Calculated properties

r2SCAN molecular dynamics gives one impact of a neutral 8 eV He atom on clean W(100) (incident along the normal, on a line that passes 1.36 Å from W at the top and 1.23 Å from W 1.5 Å below the top, slab at 0 K, depths below the host's highest atom, negative above it) (remark: one trajectory, not a mean) a depth of the projectile (at 0.7 fs) of -3.22 Å, a depth of the projectile (at 4 fs) of -2.57 Å, a depth of the projectile (at 7.3 fs) of -1.92 Å, a depth of the projectile (at 10.8 fs) of -1.27 Å, a depth of the projectile (at 14.6 fs) of -0.64 Å and a depth of the projectile (at 19.1 fs) of -0.08 Å.
RPBE ΔSCF on r2SCAN+rVV10 geometries gives a surface Al atom (bonded to 6 Ru and 4 Al, and to Cl of the adsorbate; level with the adsorbate-free surface's top heavy atom) beside reacted AlMe2Cl (split into C2H6Al (on Ru) and Cl (on Al and Ru)) on clean RuAl(110) surface (coverage 1.00 per nm²) (remark: its lab check passed, but had no case like this; its calibration, in a metal, may not carry over; other products may be lower) a core-level Al 2p3/2 binding energy (from the Fermi level, calibrated to one measured line) of 72.46 eV.